Calculated properties

DFT (PBEsol) predicts that In2CuGa3O6 (space group C2/m) (-3% biaxial strain in the (001) plane) has a computed electronic band gap of 0.00 eV.
r2SCAN+rVV10 gives Cu5ZnSe (space group P4/mmm) (on the lattice of Ni5ZnSe) a computed electronic band gap of 0.00 eV.
DFT (PBEsol) gives In3GaSb4 (space group I-42m) a wavenumber of the lowest-lying optical phonon at the Brillouin zone centre (negative if imaginary) of 38.87 cm⁻¹.
SOGGA gives MgBe2ZnS4 (space group P-42m) (+1% biaxial strain in the (001) plane) a computed electronic band gap of 2.99 eV.